Computed values

When acetylacetone (enol) adsorbed on bare anatase TiO2(101) (coverage 0.86 per nm², intact) is calculated with RPA+rSE@PBEsol//r2SCAN+rVV10 (remark: this method missed its lab check), the E_ads (negative for stable adsorption) is -1.48 eV. We ran ωB97M-V//r2SCAN+rVV10 on H2S adsorbed on dehydrated a-SiO2 with strained, exposed Si sites and a free OH density of 1.4 nm⁻² (coverage 0.69 per nm², intact) (remark: the same calculation in r2SCAN+rVV10 missed its lab check; one small patch, and a learned potential made the glass; the surface is metastable, as it has a lower form) and found that its E_ads (negative for stable adsorption) is -0.43 eV. We ran ωB97M-V//r2SCAN+rVV10 on GeH4 adsorbate on non-crystalline Al2O3 with an areal density of 7.2 OH groups per nm² (coverage 0.90 per nm², intact) (remark: not checked against measurements; one small patch, and a learned potential made the glass; the surface is metastable, as it has a lower form) and found that its E_ads (negative for stable adsorption) is -0.45 eV. When AlCl3 adsorbed on bare Cu2O(111) (coverage 0.81 per nm², intact) is calculated with RPA@PBEsol//r2SCAN+rVV10 (remark: not checked against measurements; distant slab atoms move, so it may depend on the cell's size; counts from the monomer, though the vapour can be largely dimers; the surface is metastable, as it has a lower form), the E_ads (negative for stable adsorption) is -3.37 eV. When PH3 on hydroxylated monoclinic HfO2(-111) with 2.3 terminal and 2.3 bridging OH per nm² (coverage 0.76 per nm², intact) is calculated with RPA@PBEsol//r2SCAN+rVV10 (remark: not checked against measurements), the E_ads (negative for stable adsorption) is -0.68 eV. When ClF3 on the (0001) face of β-Si3N4 with surface densities of 6.0 nm⁻² F and 6.0 nm⁻² NH (coverage 0.67 per nm², intact) is calculated with ωB97M-V//r2SCAN+rVV10 (remark: not checked against measurements), the E_ads (negative for stable adsorption) is -0.38 eV. We ran rev-vdW-DF2 on HNMe2 adsorbed on bare RuAl(110) (coverage 1.00 per nm², intact) (remark: the same calculation in r2SCAN+rVV10 missed its lab check) and found that its E_ads (negative for stable adsorption) is -1.28 eV. When MoCp(CO)2(NO) adsorbed on Mo(110) precovered with 11.4 H per nm² (1.75 nm² cell) is calculated with RPBE//rev-vdW-DF2 (remark: the same calculation in rev-vdW-DF2 missed its lab check on clean surfaces; an adsorbed state may be short-lived), the adsorption energy (negative values indicate binding) is -2.59 eV. When Ni(CO)4_ad on the NiSi(111) facet terminated by both Ni and Si and already bearing H adatoms at an areal density of 2.6 nm⁻² (1.16 nm² cell) is calculated with rev-vdW-DF2 (remark: this method missed its lab check on clean surfaces; an adsorbed state may be short-lived), the adsorption energy (negative values indicate binding) is -0.86 eV and the change in adsorption energy relative to the clean surface (positive = weaker binding) is 0.29 eV. We ran RPBE-D3//r2SCAN+rVV10 on EtSH adsorbed on hydroxylated bixbyite Y2O3(111), with 3.1 bridging OH per nm² (coverage 0.52 per nm², intact) (remark: not checked against measurements; at best metastable, as a reacted form is lower in r2SCAN+rVV10) and found that its E_ads (negative for stable adsorption) is -0.74 eV. We ran r2SCAN+rVV10 on trimethyl(pyrrolidino)silane adsorbed on bare Cu(111) (coverage 0.67 per nm², intact) (remark: this method missed its lab check) and found that its E_ads (negative for stable adsorption) is -1.06 eV. When (3-aminopropyl)triethoxysilane adsorbed on bare Co(0001) (coverage 0.68 per nm², intact) is calculated with r2SCAN+rVV10 (remark: this method missed its lab check; at best metastable, as a reacted form is lower in r2SCAN+rVV10), the E_ads (negative for stable adsorption) is -2.22 eV.